| formula | space group | theory | result |
|---|---|---|---|
| Pd7Cu2 | C2/m, No. 12 | DFT-r2SCAN | average distance between Cu and its 12 nearest neighbours 2.689 Å |
| V3Pd6CuAg2 | Cmmm, No. 65 | DFT-r2SCAN | average distance between Cu and its 12 nearest neighbours 2.787 Å |
| Co2Ni4CuPt3 | C2 | DFT-r2SCAN | average distance between Cu and its 12 nearest neighbours 2.582 Å; average distance between Pt and its 12 nearest neighbours 2.605 Å |
| Ni5Co2Cu4 | Cm | DFT-PBEsol | average distance between Cu and its 12 nearest neighbours 2.485 Å; average distance between Co and its 12 nearest neighbours 2.471 Å |
| Ru4Ag2Cu5Ni | Cm, No. 8 | DFT-PBEsol | average distance between Cu and its 12 nearest neighbours 2.636 Å; average distance between Ni and its 12 nearest neighbours 2.618 Å |
| FeCu3PtPd4 | Fmm2, No. 42 | DFT-r2SCAN | average distance between Cu and its 12 nearest neighbours 2.667 Å |
| Co4CuPt3Ni6 | P1 | DFT-PBEsol | average distance between Cu and its 12 nearest neighbours 2.524 Å |
| Cu3Ag6Pd3Sn4 | Cm, No. 8 | DFT-r2SCAN | average distance between Cu and its 12 nearest neighbours 2.862 Å; average distance between Pd and its 12 nearest neighbours 2.891 Å |